Computed values

Task: estimate the GGA-PBEsol result for PbF2 in Fm-3m (started as fluorite).
Answer: ρ$_{calc}$ 7.939 g/cm³, avg. NN distance r$_{NN}$ 2.554 angstrom, a-axis length 5.898 angstrom and shortest Pb–X distance (X any atom) 2.554 angstrom
As measured, it has a density of 7.76 g/cm³ (fluorite, 298 K, X-ray density) and a = 5.93 Å (CaF2 type (C1), phase stable above 200 C).

Q: What does GGA-PBEsol give for Hg1 Se1 Te1 Zn1 in R3m?
A: The ρ$_{calc}$ is 6.921 g/cm³, the avg. NN distance r$_{NN}$ is 2.593 angstrom, the a-axis length is 4.291 angstrom, the cell length c is 21.33 angstrom and the average distance from the Zn site to its 4 nearest neighbors is 2.576 angstrom.

Q: What does rev-vdW-DF2 give for Se1 Sn1 in P6$_{3}$/mmc?
A: The ρ$_{calc}$ is 5.930 g/cm³, the avg. NN distance r$_{NN}$ is 3.034 angstrom, the a-axis length is 4.119 angstrom, the cell length c is 7.534 angstrom and the shortest Sn–X distance (X any atom) is 3.034 angstrom.
Experimentally, Se1 Sn1 (Pnma) has a density of 6.179 g/cm³.

Q: What does GGA-PBE give for rocksalt GdN ((110)-plane biaxial strain: +1%)?
A: The ρ$_{calc}$ is 9.051 g/cm³, the avg. NN distance r$_{NN}$ is 2.498 angstrom, the smallest first-neighbour distance of gadolinium is 2.498 angstrom, the maximum first-shell bond length around gadolinium is 2.517 angstrom and the perpendicular strain ε$_{⊥}$ along the (110) normal is -0.520 %.
Measurements on unstrained GdN (cubic, Fm-3m) find a density of 9.1 g/cm³ (298 K).

Q: What does GGA-PBE give for Mg1 S1 Se1 Zn1 in P3m1?
A: The ρ$_{calc}$ is 3.565 g/cm³, the avg. NN distance r$_{NN}$ is 2.442 angstrom, the a-axis length is 4.033 angstrom, the cell length c is 26.55 angstrom and the average distance from the Mg site to its 4 nearest neighbors is 2.517 angstrom.

Task: estimate the GGA-PBE result for Co in Fm$\bar{3}$m ((110)-plane biaxial strain: +1%).
Answer: ρ$_{calc}$ 8.898 g/cm³, avg. NN distance r$_{NN}$ 2.469 angstrom, smallest first-neighbour distance of cobalt 2.469 angstrom, maximum first-shell bond length around cobalt 2.510 angstrom and perpendicular strain ε$_{⊥}$ along the (110) normal -0.629 %
In experiments on unstrained Co (α, fcc, Fm-3m), the density is 8.7 g/cm³ (high-temperature phase).

Q: What does r²SCAN give for B1 C2 Nb1 in P3m1?
A: The ρ$_{calc}$ is 5.135 g/cm³, the avg. NN distance r$_{NN}$ is 1.849 angstrom, the a-axis length is 3.046 angstrom, the cell length c is 10.28 angstrom and the average distance from the Nb site to its 4 nearest neighbors is 2.038 angstrom.

Task: estimate the GGA-PBE result for Fe2Co4TlGa in R-3m.
Answer: ρ$_{calc}$ 10.07 g/cm³, avg. NN distance r$_{NN}$ 2.443 angstrom, a-axis length 4.140 angstrom, cell length c 20.70 angstrom and average distance from the Fe site to its 14 nearest neighbors 2.723 angstrom